Calculated properties

amorphous SiO2 with 4.1 OH/nm², band of the Si-O stretch of O bonded to Hf and Si (mixed with the symmetric Hf-O stretch of O bonded to Hf and Si; the higher in wavenumber of 2 such; one mode per cell) at the reacting site after the step O-H* + O-HfI3* → (O)2HfI2* + HI (earlier: HfI4 binds at O-H and loses I as HI), 1.5 nm² cell | rev-vdW-DF2 (remark: not checked against measurements; one small patch, and a learned potential made the glass; the product may have lower forms) | infrared intensity per cell for polarization perpendicular to the surface: 230 km/mol